crystal & space group & system & measured & functional & remark & result \\
\hline
Nb6Ta2InS24 & C2/m & - & - & r2SCAN, from the optical spectrum & - & plasma frequency ωp of the free electrons 4.86 eV \\
epsilon-FeSi-type NiSi & - & - & NiSi (B31 (MnP type), Pnma): density = 5.86 g/cm³ & r2SCAN meta-GGA & - & mass density 6.48 g cm⁻³; decomposition energy ΔEd (compound minus competing phases) 108 meV atom⁻¹; cohesion energy 5.03 eV atom⁻¹; density of states at the Fermi level 0.30 per eV per atom \\
NH4In4Br5 & P-4 & - & - & r2SCAN+rVV10 & - & formation energy per atom -0.7 eV atom⁻¹ \\
Ga2InRu & P21/c & temperature: 300, bands: hse06, carriers: holes, doping: 19 & - & AMSET without the carriers' screening of phonons (r2SCAN's bands fitted to HSE06's, with spin-orbit coupling) & - & S (AMSET, p = 10¹⁹ cm⁻³, T = 300 K) 271 μV/K; maximum p-type power factor at 300 K from AMSET 26.4 μW/(cm K²); peak thermoelectric power factor (PF) for holes along the most favorable axis calculated with AMSET at 300 K 40.3 μW/(cm K²); AMSET p-type PF_best/PF_worst at 300 K and the optimal doping for the best axis 2.6; maximum p-type thermoelectric figure of merit at 300 K (assumed κL) 0.57 \\
BeNbZr2B5 & P3m1 & - & - & r2SCAN meta-GGA & - & mass density 6.10 g cm⁻³; decomposition energy ΔEd (compound minus competing phases) 42 meV atom⁻¹; cohesion energy 6.74 eV atom⁻¹; density of states at the Fermi level 0.09 per eV per atom \\
PbMnO3 & P63/mmc & double counting: following, bands: pbesol, kelvin: 600, wavelength: 633 & - & PBEsol+DMFT at 600 K with no U on the anions, paramagnetic, at long wavelengths & - & static electronic refractive index (DFT+DMFT) 3.06 \\
Al2NiFe & Pmmm & - & - & r2SCAN meta-GGA & - & volume per atom 12 A^3/atom \\
Li5Mn4Ga5CrTe15 & Cm & - & - & r2SCAN meta-GGA & - & shear elastic modulus 8 GPa; E 21 GPa \\
HfPtO4 & P2/m & - & - & HSE06 hybrid DFT & - & calculated Eg (direct) 2.36 eV \\
Ga6GeAs4Se5 & C2 & - & - & r2SCAN+rVV10 & - & magnetic moment 0.0 μ_B/atom \\
Al3MnN4 & P-43m & - & - & r2SCAN meta-GGA & - & magnetic moment 0.5 μ_B/atom \\
ZnCd2HgSe4 & I-42m & temperature: 300 & - & r2SCAN+rVV10 & - & lattice thermal conductivity along the most conductive direction at 300 K (BTE, r2SCAN) 1.34 W/(m·K); κL (avg., isotopically pure, 300 K, r2SCAN-BTE) 1.35 W/(m·K); relative weight of four-phonon processes in the scattering of heat-conducting phonons at 300 K from r2SCAN with van der Waals interactions 37 %; phonon mean free path at which the normalized cumulative κL reaches 0.5 (BTE with r2SCAN, T = 300 K) 16.3 nm; phononic thermal conductivity κph parallel to the crystallographic a axis at 300 K from the BTE at the r2SCAN level 1.34 W/(m·K); κ_lat,b (300 K, BTE, r2SCAN) 1.34 W/(m·K) \\
Ti4LiN5 & I4/m & - & - & GGA-PBEsol & - & volume per atom 9 A^3/atom \\
Ni2CoSi6 & Cmcm & (101) slab, non-spin-polarized & - & GGA-PBEsol & - & work function φ 4.9 eV \\
MgBa3Te2S3 & Imm2 & - & - & HSE06 hybrid DFT & - & calculated Eg (direct) 1.87 eV \\
M'-TaDyO4 & - & - & - & r2SCAN meta-GGA & - & bulk elastic modulus 165 GPa \\
GaIn8Ag3 & Pm-3m & (221) slab & - & r2SCAN meta-GGA & - & surface formation energy 0.6 J m-2 \\
YCrTeO6 & P-31c & (10-10) surface & - & r2SCAN+U & - & surface formation energy 1.5 J m-2 \\
elpasolite ErNaCs2F6 & - & - & - & r2SCAN meta-GGA & - & fraction of the positive contribution to thermal expansion canceled by modes with negative Grüneisen parameters at 300 K (r2SCAN) 0.00 %; classical-limit thermal pressure coefficient (r2SCAN) 3.52 MPa/K \\
TiBr2 & P63/mmc & (0001) slab & - & r2SCAN+rVV10 & - & ionization potential 4.3 eV \\
HfCuTlTe3 & Pnma & - & - & HSE06 hybrid DFT & - & calculated band-gap energy 0.7 eV \\
AuPd2Ra2 & Cmce & - & - & GGA-PBEsol & - & volume per atom 27 A^3/atom \\
Rh5Tb2P2 & P4/mmm & - & - & r2SCAN meta-GGA & - & bulk elastic modulus 160 GPa \\
SnCa4Te5 & I4/m & - & - & r2SCAN+rVV10 & - & volume per atom 32 A^3/atom \\
Pd3Se4 & C2/m & - & - & DFT-LDA & - & mass density 8.16 g cm⁻³; decomposition energy ΔEd (compound minus competing phases) 17 meV atom⁻¹; density of states at the Fermi level 0.41 per eV per atom \\
BeAg2SiTe4 & I-4 & (121) slab & - & r2SCAN meta-GGA & - & surface formation energy 0.4 J m-2 \\
Cs2TiSnW2O16As2 & P1 & (001) slab & - & r2SCAN meta-GGA & may be polar & surface formation energy 0.3 J m-2 \\
CuScSe2 & R3m & temperature: 300 & - & Boltzmann equation in PET-MAD, on a structure that the potential relaxed and DFT didn't & - & mean LTC at 300 K (phonon Boltzmann equation, machine-learned force field) 3.26 W/(m·K); MLIP-BTE lattice thermal conductivity κL in the best-conducting direction at 300 K 3.45 W/(m·K); lowest directional lattice thermal conductivity at 300 K from the Boltzmann transport equation with a machine-learning interatomic potential 2.90 W/(m·K); ratio of κL along the most conductive direction to that along the least conductive at 300 K (Boltzmann transport, ML interatomic potential) 1.19; average isotopically pure lattice thermal conductivity at 300 K (BTE, machine-learning potential) 3.28 W/(m·K); average fractional linewidth Γ/ω at T = 300 K from the phonon BTE with an ML potential 4.60 % \\
Pb4Bi3 & R-3 & - & - & r2SCAN+rVV10 & - & bulk elastic modulus 39 GPa \\
Se2S & C2 & wavelength: 405, thickness: 500, diameter: 20, bias: 1.2, gap: HSE06, bands: semilocal & - & HSE06, with r2SCAN's spin-orbit correction & - & calculated bandgap of the photodiode absorber 2.03 eV \\
Nd14Bi6O15 & Amm2 & - & - & r2SCAN, for the best-conducting or the mean polarisation & - & lowest plasmon resonance energy (max-conductivity or avg. polarization) 2.10 eV \\
InSbSi2Te6 & R3 & temperature: 600, bands: hse06, carriers: electrons, doping: 19 & - & strained cells' levels (r2SCAN, without spin-orbit coupling) & - & conduction-band deformation potential 0.8 eV \\